Simulation summary

near-interface Si vacancy, SiO<sub>2</sub> on relaxed (001) Si<sub>0.75</sub>Ge<sub>0.25</sub>, 3.8 angstroms inside the Si<sub>0.75</sub>Ge<sub>0.25</sub> from interface 1, at a site with 1 Ge and 3 Si bonds
functional: TASK
remark: one site in one model; one charge is only metastable; includes a wider rearrangement of the stack; the carrier is trapped on other atoms nearby; its rebonding leaves an atom further out short of a bond; the defect moves or rebonds away from this site; the same calculation in HSE06 missed its lab check
(0/-2) charge transition level above the VBM of Si<sub>0.75</sub>Ge<sub>0.25</sub>: 1.00 eV

B on Si's site with added H near the interface of HfO2/SiO2 on Si0.75Ge0.25(001) strained to Si, 7.3 Å into the Si0.75Ge0.25 from interface 1, the upper (001) face of Si0.75Ge0.25 against SiO2
functional: TASK
remark: one site in one model; one charge is only metastable; the passivant doesn't stay bonded at the defect; the same calculation in HSE06 missed its lab check
(0/-2) charge transition level above the VBM of Si<sub>0.75</sub>Ge<sub>0.25</sub>: 1.10 eV
(-1/-2) charge transition level above the VBM of Si<sub>0.75</sub>Ge<sub>0.25</sub>: 1.08 eV